DFT results

According to HSE06+D3(BJ), a nanosheet of hexagonal PtS2 (platinum disulphide) [No. 186] (4 monolayers) (remark: doubtful) has an electron affinity of 4.80 eV.
According to r2SCAN+D3(BJ), a sheet of HfPt4S4Se6 [C2/m] (1 layer) has an electron affinity of 4.59 eV.
At the r2SCAN level, the (100) facet of tetragonal Ca4BiTe2I [No. 139] (t_film = 6.3 Å) shows an electron affinity of 2.60 eV.
According to LDA, the (100) facet of orthorhombic CsIO3 (caesium iodate) [No. 31] (t_film = 13.1 Å) has an electron affinity of 2.83 eV.
According to r2SCAN+rVV10, the (110) facet of cubic Fr2NiCl6 [No. 225] (t_film = 10.9 Å) has an electron affinity of 6.14 eV.
According to HSE06+D3(BJ), a nanosheet of orthorhombic ScOBr (scandium oxide bromide) [No. 59] (1 monolayer) has an electron affinity of 3.27 eV.
At the LDA level, the (110) facet of monoclinic Pb2SeO4F2 [No. 15] (t_film = 8.7 Å) shows an electron affinity of 3.29 eV.
At the HSE06 level, the (010) surface of ScIn2GaN4 [Cm] (8.0 Å film) (remark: doubtful: the k-mesh, or the interpolation on it, may be too coarse) shows an electron affinity of 4.36 eV.
At the r2SCAN+rVV10 level, a nanosheet of monoclinic Nb2Mo2S3Se5 [No. 8] (1 monolayer) (remark: doubtful) shows an electron affinity of 5.74 eV.
At the HSE06 level, a nanosheet of Zr2TiS6 shows an electron affinity of 5.30 eV.
According to HSE06@PBE, a sheet of CdCl2-type CdBr2 [R-3m] (5 layers) has an electron affinity of 3.97 eV.
At the TM level, the (11-20) surface of Al2BP2As [P3m1] (7.4 Å film) shows an electron affinity of 4.41 eV.
According to r2SCAN+D4, the (110) facet of tetragonal GaAl4N5 [No. 87] (t_film = 18.3 Å) has an electron affinity of 2.34 eV.
At the HSE06 level, a nanosheet of orthorhombic PbO (plumbous oxide) [No. 62] (4 monolayers) shows an electron affinity of 2.41 eV.
According to HSE06, a nanosheet of LiCN4H2O has an electron affinity of 0.76 eV.
According to HSE12s, the (111) facet of cubic ThS2 (thorium disulphide) [No. 225] (t_film = 11.4 Å) has an electron affinity of 3.44 eV.